Simulation summary

formula, system, functional, remark, result
clean GaN(10-10) surface, "etch step NF3(g) → 3 F (each on 1 Ga) + N (on 1 N), which frees N2 (NF3 breaking its N-F bond), simulation box with 0.99 nm² in-plane area", r2SCAN+rVV10, charges from the smooth valence density, "Bader charge Q_B (reacting Ga, TS) 1.63 e; Bader charge Q_B (reacting F, TS) -0.43 e"
otherwise uncovered (10-10) surface of Al0.5Ga0.5N, "reaction NH3(g) + CH3* → NH2* + CH4(g) (exchange with a surface group; the molecule's H atom bonds to the surface group's C atom, and the rest of the molecule stays on the surface) at a surface Ga atom, H bonded to a neighbouring N, A = 1.27 nm² per cell", r2SCAN+rVV10, one random arrangement of the alloy; the saddle covers only a later part of the step, net charge of the reacting Ga atom from Bader analysis of the transition state 1.70 e; net charge of the reacting C atom from Bader analysis of the transition state -0.43 e; net charge of the reacting N atom from Bader analysis of the transition state -1.26 e; net charge of the reacting H atom from Bader analysis of the transition state 0.37 e
bare β-Ga2O3(010), "ligand transfer O* + COCl2 → O-COCl* + Cl*, which hands Cl to a top Ga atom (originally bonded to 3 O), 1.37 nm² cell", r2SCAN+rVV10, "the surface is metastable, as it has a lower form", Bader charge of the reacting Ga atom in the activated complex 1.86 e; Bader charge of the reacting O atom in the activated complex -1.18 e; Bader charge of the reacting C atom in the activated complex 1.41 e; Bader charge of the reacting Cl atom in the activated complex -0.20 e
otherwise H-terminated Al0.25Ga0.75N(0001), "reaction NH3(g) + CH3* → NH2* + CH4(g) (exchange with a surface group; the molecule's H atom bonds to the surface group's C atom, and the rest of the molecule stays on the surface) at a surface Ga atom, H on 3 of every 4 surface atoms, including a neighbouring Ga, 1.04 nm² slab cell", r2SCAN+rVV10, one random arrangement of the alloy, net charge of the reacting Ga atom from Bader analysis of the transition state 1.64 e; net charge of the reacting C atom from Bader analysis of the transition state -0.43 e; net charge of the reacting N atom from Bader analysis of the transition state -1.26 e; net charge of the reacting H atom from Bader analysis of the transition state 0.33 e
clean GaAs(110), "reaction SiMe3(NMe2) → SiMe3* + NMe2* (dissociative adsorption), slab model with a 1.35 nm² lateral cell", r2SCAN+rVV10, -, net charge of the reacting Ga atom from Bader analysis of the transition state 0.93 e; net charge of the reacting As atom from Bader analysis of the transition state -0.82 e; net charge of the reacting Si atom from Bader analysis of the transition state 2.68 e; net charge of the reacting N atom from Bader analysis of the transition state -1.27 e
otherwise clean GaP(001) with the (2×4) mixed-dimer reconstruction, "reaction PH3(g) + CH3* → PH2* + CH4(g) (exchange with a surface group; the molecule's H atom bonds to the surface group's C atom, and the rest of the molecule stays on the surface) at a surface Ga atom, H bonded to a neighbouring P, A = 2.36 nm² per cell", r2SCAN+rVV10, -, net charge of the reacting Ga atom from Bader analysis of the transition state 0.57 e; net charge of the reacting C atom from Bader analysis of the transition state -0.42 e; net charge of the reacting P atom from Bader analysis of the transition state 0.76 e; net charge of the reacting H atom from Bader analysis of the transition state 0.18 e
otherwise H-terminated GaN(0001), "reaction NH2* + H* → NH3(g) (recombinative desorption) at two neighbouring top atoms (Al-NH2 and Ga-H), H-covered to 0.75 monolayer, 1.05 nm² periodic surface cell", r2SCAN+rVV10, -, net charge of the reacting Ga atom from Bader analysis of the transition state 0.95 e; net charge of the reacting Al atom from Bader analysis of the transition state 2.50 e; net charge of the reacting H atom from Bader analysis of the transition state 0.11 e; net charge of the reacting N atom from Bader analysis of the transition state -1.38 e
bare amorphous InGaZnO4 surface, "etch step CH3Cl(g) → CH3 (on 1 O) + Cl (on 2 Zn) (CH3Cl breaking its C-Cl bond), periodic surface cell, 1.16 nm² in area", r2SCAN+rVV10, one patch of a glass that a learned potential made, Bader charge of the reacting Ga atom in the activated complex 1.96 e; Bader charge of the reacting O atom in the activated complex -1.15 e; Bader charge of the reacting C atom in the activated complex 0.10 e; Bader charge of the reacting Cl atom in the activated complex -0.49 e
otherwise uncovered (10-10) surface of In0.25Ga0.75N, "reaction H* + H* → H2(g) (recombinative desorption) at two bonded surface atoms (Ga-H and N-H), slab model with a 1.39 nm² lateral cell", r2SCAN+rVV10, one random arrangement of the alloy, net charge of the reacting Ga atom from Bader analysis of the transition state 1.62 e; net charge of the reacting N atom from Bader analysis of the transition state -1.55 e
"α-phase Al2O3(0001) surface after hydroxylation, with an areal density of bridging OH of 15.3 nm⁻²", "reaction O-H* + GaMe3 → O-GaMe2* + CH4 (first ligand exchange), slab model with a 1.37 nm² lateral cell", r2SCAN+rVV10, -, net charge of the reacting Ga atom from Bader analysis of the transition state 1.50 e; net charge of the reacting C atom from Bader analysis of the transition state -0.49 e